formula; system; functional; remark; ¹⁷O C_Q [MHz]
melt-quenched amorphous InGaZnO4 (quench rate 3 K/ps); "O atom (bonded to 2 Ga and 2 Zn; 3.22 Å from the defect) at an O vacancy (charge +2; the missing O was bonded to 2 In, 1 Ga and 1 Zn; nearest metals In at 2.3 Å, Zn at 2.4 Å, In at 2.4 Å, Ga at 2.7 Å and Zn at 3.2 Å)"; HSE06 on r2SCAN geometries; "such values missed their lab check; a learned potential made the glass"; 1.90